Ir-substituting Cl at the [001] symmetric tilt Σ5 (310) grain boundary in CsCl-type IrAl, substituting on the most compressed Ir site, one solute atom per 0.85 nm²
functional: DFT-r2SCAN
remark: not checked against measurements
impurity segregation energy with respect to a substitutional lattice site in bulk IrAl (negative if bound): -0.57 eV